Relaxed structures from a DFT study of Re on W's site at the 1/2⟨111⟩ 71° mixed dislocation in W (Im-3m)

They can include metastable forms and reference structures, such as a clean host or a free molecule. Learned potentials proposed many of the starting structures, and made any amorphous part.

The defect in the dipole's cell (ReW608), relaxed in PBEsol with the first 420 atoms held:
609
Lattice="37.532 0 -0.4553 1.2473 31.2353 0.4388 0 0 8.1959" pbc="T T T"
W 36.922 8.81 -0.157
W 33.022 10.916 -0.154
W 36.726 13.341 -0.213
W 25.342 1.913 -0.13
W 33.29 2.059 -0.055
W 29.279 4.149 -0.1
W 21.42 4.219 -0.142
W 37.208 4.397 -0.07
W 25.363 6.362 -0.116
W 33.159 6.452 -0.11
W 17.566 6.561 -0.118
W 29.231 8.595 -0.12
W 21.526 8.669 -0.101
W 25.385 10.83 -0.106
W 17.797 11.057 -0.054
W 37.399 0.061 0.01
W 13.908 8.953 -0.039
W 6.756 9.249 0.12
W 10.371 11.446 0.058
W 6.653 13.708 0.131
W 2.994 11.273 0.212
W 3.523 6.744 0.343
W 3.838 2.419 0.469
W 34.691 28.949 0.456
W 7.911 0.322 0.568
W 7.907 4.784 0.565
W 35.304 20.107 0.642
W 15.943 0.062 0.672
W 20.04 2.066 0.737
W 11.978 2.424 0.666
W 35.546 11.012 0.735
W 35.432 15.554 0.689
W 27.98 1.911 0.811
W 24.043 4.155 0.781
W 31.907 4.207 0.823
W 16.131 4.413 0.751
W 27.957 6.356 0.797
W 20.171 6.474 0.792
W 35.771 6.537 0.798
W 12.288 6.76 0.789
W 24.091 8.611 0.802
W 31.803 8.641 0.783
W 16.423 8.842 0.838
W 27.934 10.818 0.79
W 20.313 10.959 0.836
W 31.718 13.124 0.751
W 35.968 2.169 0.872
W 12.826 11.303 0.92
W 16.62 13.393 0.892
W 9.076 9.259 1.008
W 9.16 13.718 0.997
W 12.926 15.843 0.955
W 9.161 18.182 1.005
W 5.337 20.39 1.029
W 12.977 20.359 0.983
W 1.452 22.523 1.033
W 9.16 22.655 1.008
W 13.052 24.835 1.013
W 5.264 24.85 1.003
W 1.271 26.945 0.972
W 9.16 27.111 1.008
W 5.193 29.272 0.968
W 13.122 29.267 1.047
W 5.451 11.428 1.072
W 1.678 13.475 1.123
W 5.385 15.907 1.051
W 1.591 18.018 1.079
W 1.912 8.925 1.174
W 2.36 4.516 1.311
W 6.277 6.861 1.318
W 33.258 31.059 1.315
W 2.561 0.18 1.399
W 6.558 2.53 1.437
W 37.383 29.07 1.386
W 10.575 0.283 1.526
W 37.806 20.226 1.523
W 37.581 24.701 1.46
W 14.682 2.297 1.61
W 10.719 4.663 1.593
W 34.229 13.221 1.635
W 37.92 15.684 1.569
W 22.698 1.971 1.667
W 30.627 1.967 1.747
W 26.66 4.128 1.707
W 18.784 4.309 1.671
W 34.549 4.293 1.742
W 22.768 6.404 1.702
W 30.556 6.389 1.712
W 14.949 6.658 1.708
W 26.66 8.584 1.707
W 18.968 8.748 1.732
W 34.368 8.715 1.682
W 30.483 10.849 1.685
W 22.843 10.88 1.731
W 11.452 9.096 1.848
W 15.3 11.17 1.795
W 15.421 15.735 1.838
W 7.911 11.514 1.931
W 11.654 13.638 1.864
W 7.902 15.95 1.929
W 11.69 18.141 1.892
W 7.886 20.421 1.924
W 4.017 22.598 1.932
W 11.729 22.629 1.912
W 7.863 24.883 1.917
W 3.912 27.032 1.891
W 11.777 27.084 1.933
W 7.839 29.327 1.903
W 4.376 9.074 2.019
W 4.16 13.613 1.998
W 4.102 18.114 1.963
W 15.78 29.173 1.978
W 0.517 11.131 2.072
W 0.861 6.637 2.158
W 35.952 31.177 2.249
W 5.245 0.282 2.342
W 1.129 2.289 2.257
W 5.096 4.655 2.27
W 36.144 26.841 2.329
W 9.261 2.533 2.429
W 36.43 22.428 2.415
W 13.256 0.18 2.469
W 17.369 2.176 2.541
W 9.531 6.867 2.54
W 36.726 13.341 2.519
W 36.627 17.897 2.471
W 25.342 1.913 2.602
W 29.279 4.149 2.632
W 21.42 4.219 2.59
W 13.451 4.529 2.555
W 25.363 6.362 2.616
W 33.159 6.452 2.622
W 17.566 6.561 2.614
W 29.231 8.595 2.612
W 21.526 8.669 2.631
W 36.922 8.81 2.575
W 25.385 10.83 2.626
W 33.022 10.916 2.578
W 37.399 0.061 2.742
W 33.29 2.059 2.677
W 37.208 4.397 2.662
W 13.908 8.953 2.693
W 17.797 11.057 2.678
W 14.137 13.515 2.74
W 10.371 11.446 2.79
W 10.42 15.925 2.807
W 14.206 18.062 2.78
W 6.628 18.173 2.849
W 10.435 20.409 2.82
W 6.588 22.644 2.835
W 2.66 24.786 2.824
W 10.456 24.877 2.831
W 6.541 27.09 2.815
W 2.529 29.18 2.769
W 10.478 29.326 2.844
W 6.756 9.249 2.852
W 2.994 11.273 2.944
W 6.653 13.708 2.863
W 2.88 15.809 2.904
W 2.798 20.323 2.869
W 14.401 27.02 2.856
W 3.523 6.744 3.075
W 3.838 2.419 3.201
W 34.69 28.949 3.188
W 7.911 0.322 3.3
W 7.907 4.784 3.297
W 15.943 0.062 3.404
W 11.978 2.424 3.398
W 35.432 15.554 3.421
W 35.304 20.107 3.374
W 27.98 1.911 3.543
W 20.04 2.066 3.469
W 24.043 4.155 3.513
W 16.131 4.413 3.483
W 27.957 6.356 3.529
W 20.171 6.474 3.524
W 35.771 6.537 3.53
W 12.288 6.76 3.521
W 24.091 8.611 3.534
W 31.803 8.641 3.515
W 27.934 10.818 3.522
W 35.546 11.012 3.467
W 31.718 13.124 3.483
W 35.968 2.169 3.604
W 31.907 4.207 3.555
W 16.423 8.842 3.57
W 20.313 10.959 3.568
W 16.62 13.393 3.624
W 9.076 9.259 3.741
W 12.826 11.303 3.652
W 9.16 13.718 3.729
W 12.926 15.843 3.687
W 9.161 18.182 3.737
W 12.977 20.359 3.715
W 9.16 22.655 3.74
W 13.052 24.835 3.745
W 5.264 24.85 3.735
W 1.271 26.945 3.704
W 9.16 27.111 3.74
W 5.193 29.272 3.7
W 5.451 11.428 3.804
W 5.385 15.907 3.783
W 1.591 18.018 3.811
W 5.337 20.39 3.761
W 1.452 22.523 3.765
W 13.122 29.267 3.779
W 1.912 8.925 3.906
W 1.678 13.475 3.855
W 2.36 4.516 4.043
W 6.277 6.861 4.05
W 33.258 31.059 4.047
W 2.561 0.18 4.131
W 37.383 29.07 4.118
W 6.558 2.53 4.169
W 37.581 24.701 4.192
W 10.576 0.283 4.258
W 14.682 2.297 4.342
W 10.719 4.663 4.325
W 37.92 15.684 4.301
W 37.806 20.226 4.255
W 22.698 1.971 4.399
W 26.66 4.128 4.439
W 18.784 4.309 4.403
W 22.768 6.404 4.434
W 30.556 6.389 4.444
W 14.949 6.658 4.44
W 26.66 8.584 4.439
W 34.368 8.715 4.414
W 30.483 10.849 4.417
W 34.229 13.221 4.367
W 30.627 1.967 4.479
W 34.549 4.293 4.474
W 18.968 8.748 4.464
W 22.843 10.88 4.463
W 15.3 11.17 4.526
W 11.452 9.096 4.58
W 11.655 13.638 4.596
W 15.421 15.735 4.57
W 11.69 18.141 4.624
W 11.729 22.629 4.644
W 7.863 24.883 4.649
W 3.912 27.032 4.623
W 7.839 29.327 4.635
W 7.911 11.514 4.663
W 4.16 13.613 4.73
W 7.902 15.95 4.661
W 4.102 18.114 4.695
W 7.886 20.421 4.656
W 4.017 22.598 4.664
W 11.777 27.084 4.665
W 15.78 29.173 4.71
W 4.376 9.074 4.751
W 0.517 11.131 4.804
W 0.861 6.637 4.89
W 1.129 2.289 4.989
W 5.096 4.655 5.002
W 35.952 31.177 4.981
W 5.245 0.282 5.074
W 36.43 22.428 5.147
W 36.144 26.841 5.061
W 13.256 0.18 5.201
W 9.261 2.533 5.161
W 36.627 17.897 5.203
W 25.342 1.913 5.334
W 17.369 2.176 5.273
W 21.42 4.219 5.322
W 13.451 4.529 5.287
W 25.363 6.362 5.348
W 17.566 6.561 5.346
W 9.53 6.866 5.272
W 29.231 8.595 5.344
W 36.922 8.81 5.307
W 33.022 10.916 5.31
W 36.726 13.341 5.251
W 33.29 2.059 5.409
W 29.279 4.149 5.364
W 37.207 4.397 5.394
W 33.159 6.452 5.354
W 21.526 8.669 5.363
W 13.908 8.953 5.425
W 25.385 10.83 5.358
W 17.797 11.057 5.41
W 37.399 0.061 5.474
W 10.371 11.446 5.522
W 14.137 13.515 5.472
W 10.42 15.925 5.539
W 14.206 18.062 5.511
W 6.541 27.09 5.547
W 2.529 29.18 5.501
W 6.756 9.249 5.584
W 6.653 13.708 5.595
W 2.88 15.809 5.636
W 6.628 18.173 5.581
W 2.798 20.323 5.601
W 10.435 20.409 5.552
W 6.588 22.644 5.567
W 2.66 24.786 5.556
W 10.456 24.877 5.563
W 14.401 27.02 5.588
W 10.478 29.326 5.576
W 2.994 11.273 5.676
W 3.523 6.744 5.807
W 3.838 2.419 5.933
W 34.69 28.949 5.92
W 7.911 0.322 6.032
W 7.907 4.784 6.029
W 15.943 0.062 6.136
W 11.978 2.424 6.13
W 35.304 20.107 6.106
W 20.04 2.066 6.201
W 24.043 4.155 6.245
W 16.131 4.413 6.215
W 31.803 8.641 6.246
W 35.546 11.012 6.199
W 31.718 13.124 6.215
W 35.432 15.554 6.153
W 27.98 1.911 6.275
W 35.968 2.169 6.336
W 31.907 4.207 6.287
W 27.957 6.356 6.261
W 20.171 6.474 6.256
W 35.771 6.537 6.262
W 12.288 6.76 6.253
W 24.091 8.611 6.266
W 16.423 8.842 6.302
W 27.934 10.818 6.254
W 20.313 10.959 6.3
W 12.826 11.303 6.384
W 16.62 13.393 6.356
W 12.926 15.843 6.419
W 12.977 20.359 6.447
W 1.271 26.945 6.436
W 5.193 29.272 6.432
W 9.076 9.26 6.472
W 5.451 11.428 6.536
W 9.16 13.718 6.46
W 5.385 15.907 6.515
W 1.591 18.018 6.543
W 9.161 18.182 6.469
W 5.337 20.39 6.493
W 1.452 22.523 6.497
W 9.16 22.655 6.472
W 13.052 24.835 6.477
W 5.264 24.85 6.467
W 9.16 27.111 6.472
W 13.122 29.267 6.511
W 1.912 8.925 6.638
W 1.678 13.475 6.587
W 2.36 4.516 6.775
W 6.277 6.861 6.782
W 33.258 31.059 6.779
W 2.561 0.18 6.863
W 6.558 2.53 6.901
W 37.581 24.701 6.924
W 37.383 29.07 6.85
W 10.575 0.283 6.99
W 37.92 15.684 7.033
W 37.806 20.226 6.987
W 22.698 1.971 7.132
W 14.682 2.297 7.074
W 18.784 4.309 7.135
W 10.719 4.663 7.057
W 34.368 8.715 7.146
W 30.483 10.849 7.149
W 34.229 13.221 7.099
W 30.627 1.967 7.211
W 26.66 4.128 7.171
W 34.549 4.293 7.206
W 22.768 6.404 7.166
W 30.556 6.389 7.176
W 14.949 6.658 7.172
W 26.66 8.584 7.171
W 18.968 8.748 7.196
W 22.843 10.88 7.195
W 11.452 9.096 7.312
W 15.3 11.17 7.259
W 11.654 13.638 7.328
W 15.421 15.735 7.302
W 7.911 11.514 7.395
W 7.902 15.95 7.393
W 4.102 18.114 7.427
W 11.69 18.141 7.356
W 7.886 20.421 7.388
W 4.017 22.598 7.396
W 11.729 22.629 7.376
W 7.863 24.883 7.381
W 3.912 27.032 7.355
W 11.777 27.084 7.397
W 15.78 29.173 7.442
W 7.839 29.327 7.367
W 4.376 9.074 7.483
W 0.517 11.131 7.536
W 4.16 13.613 7.462
W 0.861 6.637 7.622
W 1.129 2.289 7.721
W 5.096 4.655 7.734
W 35.952 31.177 7.713
W 5.245 0.282 7.806
W 36.144 26.841 7.793
W 13.256 0.18 7.933
W 9.261 2.532 7.893
W 36.627 17.897 7.935
W 36.43 22.428 7.879
W 17.369 2.176 8.005
W 13.451 4.529 8.019
W 9.531 6.866 8.004
W 14.137 13.515 8.204
W 14.206 18.062 8.244
W 2.529 29.18 8.234
W 10.42 15.925 8.271
W 6.628 18.173 8.313
W 2.798 20.323 8.333
W 10.435 20.409 8.284
W 6.588 22.644 8.299
W 2.66 24.786 8.288
W 10.456 24.877 8.295
W 14.401 27.02 8.32
W 6.541 27.09 8.279
W 10.478 29.326 8.308
W 2.88 15.809 8.368
W 29.192 13.066 -0.136
W 21.614 13.176 -0.067
W 26.34 24.385 0.211
W 22.386 26.695 0.169
W 22.567 31.055 0.247
W 26.564 28.707 0.293
W 30.731 26.587 0.449
W 30.576 30.959 0.374
W 34.96 24.601 0.556
W 31.658 17.631 0.715
W 31.432 22.17 0.691
W 24.13 13.097 0.821
W 27.919 15.289 0.783
W 24.164 17.597 0.845
W 27.899 19.732 0.781
Re 24.335 22.099 0.838
W 20.398 15.5 0.873
W 16.708 17.959 0.934
W 20.518 20.066 0.913
W 16.853 22.492 0.98
W 20.885 24.575 1.006
W 17.04 26.93 1.043
W 25.116 26.566 1.138
W 21.145 28.936 1.106
W 25.246 30.956 1.192
W 29.268 28.714 1.281
W 29.548 24.381 1.405
W 33.462 26.722 1.404
W 33.903 22.314 1.538
W 34.141 17.766 1.59
W 30.361 19.818 1.64
W 26.659 13.057 1.708
W 30.435 15.334 1.661
W 26.659 17.521 1.712
W 26.7 21.99 1.698
W 19.111 13.279 1.778
W 22.894 15.392 1.756
W 19.198 17.844 1.819
W 22.99 19.932 1.785
W 15.507 20.281 1.877
W 19.398 22.395 1.87
W 23.575 24.455 1.927
W 15.652 24.766 1.922
W 19.698 26.822 1.965
W 19.88 31.173 2.044
W 23.849 28.81 2.054
W 27.91 30.918 2.148
W 27.933 26.47 2.159
W 31.985 28.822 2.247
W 32.301 24.494 2.373
W 32.939 15.432 2.541
W 32.821 19.97 2.501
W 29.192 13.066 2.596
W 25.4 15.313 2.637
W 29.165 17.535 2.579
W 25.443 19.789 2.646
W 29.038 22.002 2.591
W 21.614 13.176 2.665
W 17.91 15.619 2.722
W 21.679 17.716 2.703
W 21.914 22.28 2.737
W 18.023 20.182 2.765
W 14.295 22.571 2.814
W 18.26 24.677 2.83
W 22.383 26.698 2.897
W 18.456 29.06 2.906
W 26.366 24.397 2.952
W 26.565 28.708 3.025
W 22.566 31.055 2.979
W 30.576 30.959 3.106
W 30.731 26.586 3.181
W 34.96 24.601 3.288
W 31.658 17.631 3.446
W 31.428 22.17 3.422
W 27.919 15.29 3.515
W 27.901 19.731 3.51
W 24.13 13.097 3.553
W 20.399 15.502 3.606
W 24.163 17.599 3.575
W 20.52 20.066 3.645
W 24.36 22.132 3.577
W 16.708 17.96 3.666
W 16.854 22.492 3.712
W 20.885 24.576 3.737
W 17.04 26.929 3.775
W 21.147 28.933 3.839
W 25.117 26.571 3.869
W 25.246 30.956 3.924
W 29.268 28.714 4.014
W 29.55 24.379 4.137
W 33.462 26.722 4.136
W 34.141 17.766 4.322
W 33.904 22.314 4.27
W 26.659 13.057 4.44
W 30.435 15.334 4.393
W 26.659 17.522 4.444
W 30.362 19.818 4.371
W 26.725 21.977 4.437
W 19.111 13.279 4.51
W 22.894 15.392 4.489
W 22.99 19.929 4.516
W 19.198 17.844 4.552
W 15.508 20.281 4.609
W 19.401 22.395 4.601
W 23.556 24.469 4.661
W 15.652 24.766 4.654
W 19.697 26.822 4.696
W 23.848 28.81 4.787
W 19.88 31.174 4.776
W 27.929 26.464 4.894
W 27.91 30.918 4.881
W 31.984 28.822 4.979
W 32.302 24.494 5.105
W 32.821 19.969 5.232
W 29.192 13.066 5.328
W 32.939 15.432 5.273
W 29.165 17.534 5.311
W 29.048 21.998 5.329
W 21.614 13.176 5.397
W 25.4 15.313 5.368
W 21.682 17.721 5.435
W 25.442 19.788 5.38
W 17.91 15.619 5.453
W 18.023 20.182 5.497
W 21.913 22.28 5.475
W 14.295 22.571 5.546
W 18.26 24.678 5.562
W 22.385 26.697 5.632
W 18.456 29.06 5.638
W 26.327 24.376 5.674
W 22.567 31.055 5.711
W 26.565 28.707 5.757
W 30.576 30.959 5.838
W 30.731 26.586 5.913
W 34.96 24.601 6.02
W 27.919 15.29 6.246
W 31.658 17.631 6.178
W 27.901 19.728 6.244
W 31.434 22.169 6.155
W 24.13 13.097 6.285
W 20.399 15.502 6.338
W 24.165 17.597 6.309
W 24.356 22.126 6.318
W 16.708 17.96 6.398
W 20.518 20.067 6.378
W 16.854 22.492 6.443
W 20.882 24.577 6.469
W 17.04 26.929 6.507
W 25.114 26.569 6.601
W 21.146 28.935 6.571
W 29.268 28.714 6.746
W 25.246 30.955 6.656
W 29.553 24.38 6.869
W 33.462 26.722 6.868
W 33.904 22.313 7.002
W 30.436 15.333 7.125
W 34.141 17.765 7.054
W 30.362 19.818 7.104
W 26.66 13.057 7.172
W 19.111 13.279 7.242
W 22.893 15.393 7.22
W 26.661 17.518 7.176
W 22.989 19.927 7.25
W 26.719 21.971 7.174
W 19.199 17.845 7.284
W 15.507 20.281 7.34
W 19.395 22.396 7.334
W 23.557 24.458 7.403
W 15.651 24.766 7.386
W 19.698 26.822 7.429
W 23.849 28.809 7.52
W 19.88 31.175 7.507
W 27.927 26.462 7.623
W 27.91 30.918 7.613
W 31.985 28.822 7.711
W 32.301 24.494 7.837
W 32.939 15.432 8.005
W 29.165 17.535 8.044
W 32.822 19.969 7.965
W 25.401 15.312 8.1
W 25.443 19.782 8.111
W 29.044 21.998 8.06
W 17.91 15.619 8.186
W 21.681 17.72 8.168
W 18.022 20.182 8.229
W 21.906 22.281 8.205
W 14.295 22.571 8.278
W 18.259 24.678 8.295
W 18.456 29.06 8.37
